amorphous InGaZnO4 (a-InGaZnO4), O atom (bonded to 3 In and 1 Ga; 2.93 Å from the defect) at interstitial H (charge +1; as a hydroxyl; nearest metals In at 2.5 Å, Ga at 2.5 Å, Zn at 2.5 Å, In at 2.5 Å and In at 3.0 Å) by r²SCAN (remark: not checked against measurements; a learned potential made the glass; without the cell's charged background, about 0.2 eV higher per unit of positive charge; with the core hole its sign may differ) -> initial-state O 1s binding-energy shift (relative to its element's mean in the defect-free film) 0.39 eV, initial-state O 1s binding-energy shift (relative to the same atom without the defect) 0.19 eV